We ran r²SCAN+rVV10 shifted to the HSE06 gap on Na2BaGeTe4 (space group I-42m) and found that its static refractive index n(0) is 2.68, its electronic contribution to the dielectric constant is 7.20, its 589 nm refractive index is 3.13, its zero-frequency electronic birefringence Δn(0) is 0.013, its refractive-index anisotropy at 589 nm is 0.042 and its direct absorption edge (α = 1 μm⁻¹) is 1.85 eV.